First-principles data

DFT-HSE06 run on wurtzite AlN [P6_3mc, No. 186], Zr_Al-Si_Al, charge 0, spin 1, about C1 symmetry, nucleus: N with 1 Si at 1.71 Å, 2 Al at 1.86 to 1.92 Å and 1 Zr at 2.18 Å, 2.18 Å from the atom with the most spin (remark: the sign means little, as η is near 1) finished: quadrupole coupling eQVzz/h of ¹⁴N = -1.11 MHz, field-gradient asymmetry η = 0.98
DFT-HSE06 run on low quartz (SiO2), O_i-Ge_Si, in its lowest form at each charge (remark: the supercell may bias an open shell's anisotropy; not checked against measurements) finished: change in formation energy at a hydrostatic volume change of -1.5% (charge -1, Fermi level at the valence band top) = 44 meV, change in formation energy at a hydrostatic volume change of +1.5% (charge -1, Fermi level at the valence band top) = -42 meV, change in formation energy at -2% biaxial strain in the (001) plane (charge -1, Fermi level at the valence band top) = 98 meV, change in formation energy at -1% strain under uniaxial stress along [100] in the most favourable orientation (charge -1, Fermi level at the valence band top) = 9 meV, change in formation energy at +1% strain under uniaxial stress along [100] in the most favourable orientation (charge -1, Fermi level at the valence band top) = -48 meV